Calculated properties

a-InGaZnO4 at a low density of 5.53 g/cm³, In atom (bonded to 4 O; 3.16 Å from the defect) at an O vacancy (charge +2; the missing O was bonded to 1 In, 1 Ga and 1 Zn; nearest metals Zn at 2.4 Å, In at 2.5 Å, Ga at 2.7 Å, Zn at 3.0 Å and In at 3.2 Å); r²SCAN (remark: not checked against measurements; a learned potential made the glass; without the cell's charged background, about 0.2 eV higher per unit of positive charge; with the core hole its sign may differ); In 1s binding energy shift in the initial-state approximation, relative to the In mean in the pristine film 0.23 eV; defect-induced initial-state shift in the In 1s binding energy of the same atom -0.02 eV
amorphous SiO2 with 4.1 OH per nm², reaction O-H* + MoO2Cl2 → O-MoO2Cl* + HCl at a full inhibitor layer of acetic acid (bound by AcOH + OH* → C2H3O2* + H2O; 3.4 per nm²), less one molecule per cell,, 1.45 nm² cell; rev-vdW-DF2//r2SCAN+rVV10 (remark: not checked against measurements; one patch of a glass that a learned potential made; the separated products may be too high; the slab has a lower form); reaction energy including product desorption, relative to the separated reactants 0.13 eV